rev-vdW-DF2 gives N2H4* on Mo(110) at an EtCp precoverage of 2.3 nm⁻² (surface cell area 1.75 nm²) a Bader charge on the adsorbate (net) of 0.02 e, a ΔΦ (after minus before adsorption) of -0.18 eV and a wavenumber of the stiffest harmonic adsorbate mode of 3349 cm⁻¹.
r2SCAN+rVV10 gives a shorted capacitor of wurtzite Al0.67Sc0.33N (0001) between Pd(001) electrodes (8 cation planes thick, ordered alloy with zigzag chains of the rarer cation, fcc Pd strained to fit the film, abrupt single-domain model, planes counted from the interface that the polarization points away from) (remark: not checked against measurements; the electrode is strained by up to 6.7%; an electrode reconstructed) a DOS(EF) of cation plane 7 of 0.010 per eV per cation and a DOS(EF) of cation plane 8 of 0.020 per eV per cation.
r2SCAN+rVV10 on rescaled rev-vdW-DF2 geometries gives H_Si in δ-Ni2Si(100) (Ni termination, depth 0.6 Å) (b < a < c convention, H at the vacancy's side, vacancy formation taken into account) (remark: the same calculation in rev-vdW-DF2 missed its lab check on pure metals) a ΔE_seg (this site minus the equivalent site at 3.5 Å depth) of 0.19 eV.
rev-vdW-DF2 gives the decomposition of surface-bound CH2CH2I to surface-bound CH2CHI and hydrogen adatom on Pt(111) (remark: not checked against measurements) a reaction energy relative to isolated adsorbed species, without coadsorbate interactions of -0.23 eV.